Calculated properties

Compound & Case & Functional & Remark & Arrhenius activation energy of the gaseous product's desorption step, 250 °C [eV] & log10[k$_{des}$(product) (s⁻¹)] at 250 °C \\
\hline
amorphous SiO$_{2}$ surface with an OH density of 4.1 nm⁻² & reaction C5H9O2* + H* → tBuCOOH at a full inhibitor layer of pivalic acid (bound by tBuCOOH + OH* → C5H9O2* + H2O; 2.8 per nm²), 1.45 nm² of surface per supercell & transition-state theory on ωB97M-V//r²SCAN+rVV10 & r2SCAN+rVV10 missed its lab check on layers' densities and losses; one patch of a glass that a learned potential made; the slab has a lower form; with estimated vibrations & 0.76 & 9.6 \\